{"compound": "gas-phase reaction InMe2Br → InMe2 + Br", "method": "PBE0-D3(BJ)", "r(In-Br), leaving ligand, reactant geometry [angstrom]": 2.512, "total Wiberg-Mayer bond order to the dissociating ligand": 0.91, "relaxed force constant of the breaking bond [N/m]": 148, "q_Bader(LG), reactant (LG = leaving group) [e]": -0.61, "electronic dissociation energy to unrelaxed fragments [kJ mol⁻¹]": 399}
{"compound": "gas-phase reaction InCl2Br → InCl2 + Br", "method": "PBE0-D3(BJ)", "r(In-Br), leaving ligand, reactant geometry [angstrom]": 2.428, "total Wiberg-Mayer bond order to the dissociating ligand": 1.00, "relaxed force constant of the breaking bond [N/m]": 201, "q_Bader(LG), reactant (LG = leaving group) [e]": -0.47, "electronic dissociation energy to unrelaxed fragments [kJ mol⁻¹]": 324}